With DFT (r2SCAN), we obtain for Yb3Ag11 (Amm2) a bulk modulus B of 68 GPa.
Calculations on antifluorite Rb2Se with DFT (r2SCAN) yield a net magnetic moment μ of 0.00 μB/atom.
With hybrid DFT (HSE06), we obtain for Zr2O2SeS (P4mm, no. 99) a calculated lowest direct bandgap of 1.50 eV.
Calculations on CsPa2S6 (P4/mmm, no. 123) with r2SCAN+rVV10 yield a net magnetic moment μ of 0.00 μB/atom.
With linear response in PBEsol, we obtain for ThPt2 (I4/mmm, no. 139) a λ of 0.14.
With DFT (r2SCAN), we obtain for Mo2O5 (Cmmm, no. 65) an atomic volume of 13.1 Å3/atom.
Calculations on InSBr (Pmmn, no. 59) with r2SCAN+rVV10 yield a highest hole effective mass in any crystal direction of 44.58 m_0, a splitting between the top two valence bands at the VBM of 0.42 eV, a smallest splitting between the lowest and next conduction bands near the conduction band minimum of 0.00 eV, a minimum VB1–VB2 splitting over states near the VBM of 0.35 eV and an average in-plane electron effective mass of 0.44 m_0.
With DFT (r2SCAN), we obtain for Ta2RuH (I4/mcm, no. 140) an atomic volume of 13.3 Å3/atom.